First-principles data

## Ga dangling bond back-bonded to three N atoms near the SiO<sub>2</sub>/GaN(1-100) interface, 0.7 Å into the GaN from interface 1, total charge +1, reaction: Ga-H + H on an anion → bare Ga + H2
hybrid DFT (HSE06) results
remark: one path at one site in one model; the H2 is bound to the site; not checked against measurements
forward energy barrier: 0.27 eV
back-reaction barrier, E<sub>b</sub>,rev: 0.05 eV
reaction energy ΔE<sub>r</sub> (E<sub>FS</sub> − E<sub>IS</sub>): 0.22 eV

## P_Si near the Si<sub>4</sub>O<sub>5</sub>N<sub>2</sub>/Si(001) interface, at a depth of 3.5 Å in the Si from interface 1
TASK results
remark: one site in one model; shallow levels aren't counted
charge state of lowest formation energy over the whole Si band gap: 1 e

## TiB<sub>2</sub> in P6/mmm, #191, point defect Ga<sub>Ti</sub>, chemical-potential range limited by precipitation of the pure elements or by vacancies forming spontaneously, without other compounds as competing phases
DFT (r2SCAN) results
remark: not checked against measurements; may not be converged with the cell's size
dissolution energy of Ga from bulk Ga (Ti-rich): 5.62 eV
dissolution energy of Ga from bulk Ga (B-rich): 2.25 eV

## P21/c monoclinic Hf<sub>0.5</sub>Zr<sub>0.5</sub>O<sub>2</sub> with cation-site Gd (12.5%) and anion-site F (6.25%), fully relaxed Hf<sub>14</sub>Zr<sub>14</sub>Gd<sub>4</sub>O<sub>60</sub>F<sub>4</sub> supercell, one special quasi-random structure
DFT-PBEsol results
remark: not checked against measurements; 4f levels left out
theoretical E<sub>g</sub> (counting any defect levels): 3.90 eV

## β-Si3N4(0001) with 6.0 NH2 and 6.0 NH per nm², band of the free N-H stretch of hydrogen-bonded NH2 bonded to Hf and Si (one mode per cell) at the reacting site after the step N-HfCl2(NH2)* + NH3 → N-HfCl(NH2)2* + HCl (earlier: HfCl4 binds at N-H and loses Cl as HCl, then NH3 replaces the grafted group's Cl with NH2, releasing HCl), 1.5 nm² cell
r2SCAN+rVV10 results
remark: not checked against measurements; the product may have lower forms
IR intensity per cell with the field normal to the surface: 6.8 km/mol

## Ruddlesden-Popper Ba4Hf3O10, (001) film at -2% biaxial strain, space group Cmce
DD-PBE0 on r2SCAN+rVV10 geometries results
remark: not checked against measurements
theoretical E<sub>g</sub>: 5.67 eV

## non-crystalline In-Ga oxide of metal composition In:Ga = 2:1, O atom (bonded to 3 In and 1 Ga; 2.83 Å from the defect) at an O vacancy (charge 0; the missing O was bonded to 2 In and 1 Ga; nearest metals Ga at 1.7 Å, In at 1.9 Å, In at 2.4 Å, In at 3.0 Å and Ga at 3.1 Å)
LAK on r2SCAN geometries results
remark: such values missed their lab check; a learned potential made the glass
nuclear quadrupole coupling constant C_Q of ¹⁷O: 3.30 MHz

## gas-phase dissociation LaH(OiPr)2⁻ → La(OiPr)2 + H⁻
ωB97M-V//ωB97X-D3(BJ) results
remark: not checked against measurements
ΔE<sub>diss</sub>(0 K): 2.57 eV